Computed values

r2SCAN+D3(BJ) run on Sn3S2Se4 (space group P-3m1), P-3m1 order with 17% unlike pairs finished: energy per atom referenced to the P3̄m1-ordered phase with 33% unlike pairs = -0.113 meV/atom
TPSS run on Al₃SbAs₂ (space group P3̄m1), P3m1 ordered phase, 33% dissimilar pairs (remark: doubtful: it includes the strain energy of another functional's geometry) finished: energy per atom referenced to the P3̄m1-ordered phase with 33% unlike pairs = 2.979 meV/atom
MACE-MPA-0 (machine-learned potential) run on Y₃As₂Bi (space group P3̄m1), P3m1 ordered phase, 33% dissimilar pairs (remark: doubtful: a label or description may not fit the structure that was computed) finished: energy per atom referenced to the P3̄m1-ordered phase with 33% unlike pairs = 0.048 meV/atom
DFT-LDA run on Pb₃S₂Te (space group P3̄m1), P3m1 ordered phase, 33% dissimilar pairs (remark: doubtful: it includes the strain energy of another functional's geometry) finished: energy per atom referenced to the P3̄m1-ordered phase with 33% unlike pairs = -0.011 meV/atom